Task: estimate the LDA result for C8H6CrO4 (P-1) (remark: doubtful: it includes the strain energy of another functional's geometry).
Answer: ΔH_f -0.38 eV atom⁻¹

Q: What does MACE-MPA-0 (machine-learned potential) give for tetragonal MgCuZn2O4 (I-42m)?
A: The ΔH_f is -1.57 eV atom⁻¹.

Task: estimate the LDA result for triclinic Mg2Zn3Te2O3 (P1) (remark: doubtful: it includes the strain energy of another functional's geometry).
Answer: ΔH_f -1.38 eV atom⁻¹

Q: What does PET-OMat-S (machine-learned potential) give for rhombohedral PrAlH6 (R-3m)?
A: The ΔH_f is -0.32 eV atom⁻¹.

Task: estimate the rev-vdW-DF2 result for orthorhombic ZnSiO3 (Pmma).
Answer: ΔH_f -2.30 eV atom⁻¹
Experiment gives ZnSiO3 (phase not stated) a formation enthalpy of -1262 kJ/mol.

Task: estimate the BEEF-vdW result for tetragonal ScPd2Ni (P4/mmm) (moments aligned ferromagnetically) (remark: doubtful: it includes the strain energy of another functional's geometry).
Answer: ΔH_f -0.64 eV atom⁻¹

Task: estimate the r²SCAN+D3(BJ)-ATM result for trigonal NbWS2Se2 (P-3m1).
Answer: ΔH_f -0.95 eV atom⁻¹

Q: What does PBEsol give for tetragonal RhAu (I4_1/amd)?
A: The ΔH_f is 0.21 eV atom⁻¹.

Q: What does r²SCAN+rVV10 give for monoclinic AgSi2Sb2As (Cc) (remark: doubtful: it includes the strain energy of another functional's geometry)?
A: The ΔH_f is 0.17 eV atom⁻¹.

Q: What does r²SCAN+rVV10 give for trigonal W2Sn3SSe9 (P3m1)?
A: The ΔH_f is -0.32 eV atom⁻¹.

Task: estimate the MACE-MPA-0 (machine-learned potential) result for monoclinic PdZn2 (C2/m).
Answer: ΔH_f -0.42 eV atom⁻¹

Q: What does r²SCAN give for monoclinic WSnS3Se (Pm) (remark: doubtful: it includes the strain energy of another functional's geometry)?
A: The ΔH_f is -0.44 eV atom⁻¹.

Task: estimate the SevenNet-l3i5 (machine-learned potential) result for cubic CaPbSn2O6 (Fm-3m).
Answer: ΔH_f -1.70 eV atom⁻¹

Task: estimate the AM05 result for cubic Cs2KVI6 (Fm-3m) (remark: doubtful: it includes the strain energy of another functional's geometry).
Answer: ΔH_f -1.33 eV atom⁻¹

Q: What does PBEsol give for BaScAl2O6 (R-3)?
A: The ΔH_f is -2.93 eV atom⁻¹.

Q: What does RPA@r²SCAN give for rhombohedral Na2ZrSeO6 (R-3) (remark: doubtful: it includes the strain energy of another functional's geometry)?
A: The ΔH_f is -2.00 eV atom⁻¹.

Q: What does LDA give for orthorhombic CrPt3 (Pmmn) (remark: not the ground state; doubtful: it includes the strain energy of another functional's geometry)?
A: The ΔH_f is -0.11 eV atom⁻¹.

Task: estimate the BEEF-vdW result for Sc3Zr2Co2 (C2/m) (remark: doubtful: it includes the strain energy of another functional's geometry).
Answer: ΔH_f -0.21 eV atom⁻¹

Q: What does MACE-MPA-0 (machine-learned potential) give for cubic LiPtSn (F-43m)?
A: The ΔH_f is -0.56 eV atom⁻¹.

Q: What does HSE06 give for trigonal Ge2ZnS2Te (P-3m1) (remark: doubtful: it includes the strain energy of another functional's geometry)?
A: The ΔH_f is -0.18 eV atom⁻¹.

Task: estimate the PET-OMat-S (machine-learned potential) result for tetragonal Rb2NiBr5 (I4mm).
Answer: ΔH_f -1.18 eV atom⁻¹

Q: What does PET-MAD-S 1.6 (machine-learned potential) give for orthorhombic RbMgInTe2 (Cmme)?
A: The ΔH_f is -0.78 eV atom⁻¹.

Task: estimate the PBEsol result for hexagonal Mg2AgAl (P6_3/mmc).
Answer: ΔH_f -0.11 eV atom⁻¹

Q: What does LDA give for Rb2LiAuH6 (I4/mmm) (remark: doubtful: it includes the strain energy of another functional's geometry)?
A: The ΔH_f is -0.28 eV atom⁻¹.

Task: estimate the BEEF-vdW result for monoclinic MoCo2IrSi5 (Cm) (remark: doubtful: it includes the strain energy of another functional's geometry).
Answer: ΔH_f -0.35 eV atom⁻¹

Q: What does mBEEF give for monoclinic ordered Mg0.5Zn0.5PbP2O8 (C2/m) (remark: doubtful: it includes the strain energy of another functional's geometry)?
A: The ΔH_f is -2.15 eV atom⁻¹.

Q: What does vdW-DF2 give for orthorhombic KAgO2 (Pmmm)?
A: The ΔH_f is -0.97 eV atom⁻¹.

Q: What does SevenNet-l3i5 (machine-learned potential) give for orthorhombic Y2Fe2In (Cmmm)?
A: The ΔH_f is -0.25 eV atom⁻¹.

Task: estimate the BEEF-vdW result for cubic SrPtAl (P2_13).
Answer: ΔH_f -0.84 eV atom⁻¹

Task: estimate the LDA result for tetragonal YHf2Al4 (I4/mmm) (remark: doubtful: it includes the strain energy of another functional's geometry).
Answer: ΔH_f -0.40 eV atom⁻¹

Q: What does PET-OMat-S (machine-learned potential) give for Sc2CrIr9 (P4/mmm)?
A: The ΔH_f is -0.49 eV atom⁻¹.

Task: estimate the PBEsol result for tetragonal MnFe2Si (P4_2/mmc).
Answer: ΔH_f -0.33 eV atom⁻¹